Simulation summary

compound & space group & functional & shear strain at peak stress [%] & (001)[100] ideal shear strength [GPa] \\
\hline
Ti$_9$PbSi$_2$C$_6$ & R3m, rhombohedral & r2SCAN meta-GGA & 4 & 4.9 \\
Ti$_4$NbN$_4$ & I4/m, tetragonal & r2SCAN meta-GGA & 30 & 29.1 \\
Mn5SiB2 & I4/mcm & r2SCAN meta-GGA & 22 & 26.0 \\